Calculated properties

1. bixbyite indium(III) oxide, vacant O site complexed with Mg substituting for In (Va<sub>O</sub>–Mg<sub>In</sub>), charge +2, spin 1/2, on the In site with 6 O at a mean 2.19 Å, about C1 symmetry, nucleus: In with 6 O at 2.12 to 2.36 Å, 4.62 Å from the atom with the most spin: HSE06 indium-115 quadrupole coupling constant eQV_zz/h -125 MHz, asymmetry parameter of the electric-field-gradient (EFG) tensor 0.46, integrated spin magnetization in the atom's Voronoi volume 0.000 electrons, local s-channel spin population (PAW-sphere projection) -0.004 electrons, p contribution to the site's PAW-sphere spin magnetisation -0.001 electrons, atomic d spin population ρ<sub>d</sub> (PAW sphere) 0.005 electrons